With r2SCAN on r2SCAN+rVV10 geometries, we obtain for an O atom (in C2F3O2; bonded to C, and to Ir of the surface; one of 2 alike) of reacted CF3COOH (split into C2F3O2 (on Ir) and H (on O)) on 0.25 ML O(fcc)/Ir(111)-(2×2) (at a coverage of 0.98/nm²) (remark: other products may be lower) a ground-state Bader charge of O of -1.11 e, a QTAIM charge of O in the presence of the core hole, including the hole's charge of -0.70 e, a Bader electron gain ΔN of the adsorbate in response to core ionization (overestimates the transferred charge) of 0.56 and a spread of initial-state O 1s binding-energy shifts over like sites (maximum minus minimum) of 0.09 eV.
With harmonic transition-state theory on r2SCAN+rVV10//rev-vdW-DF2, we obtain for the dissociation of adsorbed HCl into adsorbed Cl and H on Rh(111) with 6.0 preadsorbed I atoms per nm² (periodic surface cell of 1.01 square nanometres) (remark: the same calculation in rev-vdW-DF2 missed its lab check on clean surfaces' barriers; any barrier to entering the layer is left out; the slab's lower magnetic state isn't used) a log10 γ (reaction probability per gas-phase collision with the surface, no blocking by the layer, 300 °C) of 0.0.